Task: estimate the AM05 result for Al2 As4 Ga3 P1 (R3m) (remark: doubtful: it includes the strain energy of another functional's geometry).
Answer: formation energy from the elements -0.37 eV/atom

Q: What does PBEsol give for Ag1 Au1 Co4 Hf2 (I4/mmm)?
A: The formation energy from the elements is -0.20 eV/atom.

Task: estimate the PET-OMAD-S (machine-learned potential) result for Pb3 Se4 (C2/m).
Answer: formation energy from the elements -0.29 eV/atom

Task: estimate the LDA result for Al3 As1 In1 N1 P2 (Pm).
Answer: formation energy from the elements -0.53 eV/atom

Task: estimate the HSE06 result for C1 Ca2 Cu1 Ir1 (P4/mmm).
Answer: formation energy from the elements -0.20 eV/atom

Task: estimate the LDA result for Ba2 Ga1 Nb1 O6 (Fm3̄m).
Answer: formation energy from the elements -3.13 eV/atom

Q: What does HSE06 give for Bi1 Cd3 I3 (Pm)?
A: The formation energy from the elements is -0.53 eV/atom.

Q: What does r²SCAN give for N1 Nb2 Ta1 (Cmmm)?
A: The formation energy from the elements is -0.65 eV/atom.